{"compound": "Ag2F4O2W", "space_group": "Pbcn", "method": "r²SCAN", "average volume per atom [Å³ per atom]": 15.2}
{"compound": "CuO6PtSr2", "space_group": "R-3", "method": "r²SCAN", "average volume per atom [Å³ per atom]": 12.1}